{"formula": "elementary step CH2CH* + * → CH2C* + H* on tetragonal WSi2(112) with Si termination", "xc": "harmonic transition-state theory on rev-vdW-DF2", "remark": "this method missed its lab check on barriers; the surface itself rearranges; the barrier may be too low, as DFT didn't follow the whole path", "log10 kb (s⁻¹ per site, unit coverages) at 300 °C": 3.5}
{"formula": "the reaction Al(CH3)I* → Al(CH3)* + I* on Mo(110)", "xc": "harmonic transition-state theory on r2SCAN+rVV10//rev-vdW-DF2", "remark": "the same calculation in rev-vdW-DF2 missed its lab check on barriers; an earlier saddle may be higher", "log10 kb (s⁻¹ per site, unit coverages) at 300 °C": 9.5}
{"formula": "the reaction SiHI3* → SiI3* + H* on Si-terminated C49-TiSi2(021) (axes a < c < b)", "xc": "harmonic transition-state theory on r2SCAN+rVV10//rev-vdW-DF2", "remark": "the same calculation in rev-vdW-DF2 missed its lab check on barriers; the surface itself rearranges; an adsorbate has partly split", "log10 kb (s⁻¹ per site, unit coverages) at 300 °C": 1.8}
{"formula": "MoO(OH)Cl2(a) → MoOCl2(a) + OH(a) at the Si-terminated Mo5Si3(110) surface", "xc": "harmonic transition-state theory on optB88-vdW//rev-vdW-DF2", "remark": "the same calculation in rev-vdW-DF2 missed its lab check on barriers; the barrier may be far too high, as the path may not begin at the reactant's lowest pose; no saddle, as the path falls straight to the products", "log10 kb (s⁻¹ per site, unit coverages) at 300 °C": 7.4}
{"formula": "SiCl3CH3(a) → CH3(a) + SiCl3(a) on the (110) face of CsCl-prototype RuSi terminated by both Ru and Si", "xc": "harmonic transition-state theory on RPBE//rev-vdW-DF2", "remark": "DFT didn't follow the whole path; an earlier saddle may be higher; further bonds break past the saddle", "log10 kb (s⁻¹ per site, unit coverages) at 300 °C": -1.1, "log10 of the reaction probability per incident gas molecule at 300 °C": -20.5}
{"formula": "the reaction SiHCl3* → SiHCl2* + Cl* on Si-terminated TaSi2(10-12)", "xc": "harmonic transition-state theory on RPBE//rev-vdW-DF2", "remark": "a lower path, on which other bonds change too, may exist", "log10 kb (s⁻¹ per site, unit coverages) at 300 °C": 2.9, "log10 of the reaction probability per incident gas molecule at 300 °C": -11.8}
{"formula": "reaction H2O* + O* → 2 OH* on Si-terminated PtSi(011) (axes b < a < c)", "xc": "harmonic transition-state theory on optB88-vdW//rev-vdW-DF2", "remark": "the same calculation in rev-vdW-DF2 missed its lab check on barriers", "log10 kb (s⁻¹ per site, unit coverages) at 300 °C": -5.5}
{"formula": "reaction HCl* → Cl* + H* on Co/Si-terminated CoSi(100) precovered with 8.5 Cl per nm²", "case": "1.17 nm² of surface per periodic cell", "xc": "harmonic transition-state theory on RPBE//rev-vdW-DF2", "remark": "the surface itself rearranges; the layer rearranges into a higher form than its reference, and a lower one may exist", "log10 kb (s⁻¹ per site, unit coverages) at 300 °C": 10.4}
{"formula": "reaction of adsorbed AlH(CH3)2F with adsorbed TiF3 to give adsorbed Al(CH3)2F and adsorbed TiHF3 on Al-terminated γ-TiAl(110)", "xc": "harmonic transition-state theory on optB88-vdW//rev-vdW-DF2", "remark": "the same calculation in rev-vdW-DF2 missed its lab check on barriers", "log10 kb (s⁻¹ per site, unit coverages) at 300 °C": 9.9}
{"formula": "conversion of surface-bound SiI3OC(CH3)(CHC(CH3)(O)) to surface-bound SiI2OC(CH3)(CHC(CH3)(O)) plus one I adatom on the silicon-terminated (011) face of IrSi (b the shortest axis, c the longest)", "xc": "harmonic transition-state theory on RPBE//rev-vdW-DF2", "remark": "the barrier may be too low, as DFT didn't follow the whole path", "log10 kb (s⁻¹ per site, unit coverages) at 300 °C": -3.6, "log10 of the reaction probability per incident gas molecule at 300 °C": -6.6}
{"formula": "the reaction Rh(EtCp)(cod)* → Rh(cod)* + (EtCp)* on Rh(211)", "case": "cod: 1,5-cyclooctadiene", "xc": "harmonic transition-state theory on RPBE//rev-vdW-DF2", "remark": "the barrier may be far too high, as the path may not begin at the reactant's lowest pose", "log10 kb (s⁻¹ per site, unit coverages) at 300 °C": -11.5, "log10 of the reaction probability per incident gas molecule at 300 °C": -10.8}
{"formula": "loss of one Cl atom from adsorbed SiCl(CH3)3 to the Ru(0001) surface, leaving Si(CH3)3* and Cl*", "xc": "harmonic transition-state theory on RPBE//rev-vdW-DF2", "log10 kb (s⁻¹ per site, unit coverages) at 300 °C": 1.0, "log10 of the reaction probability per incident gas molecule at 300 °C": -14.2}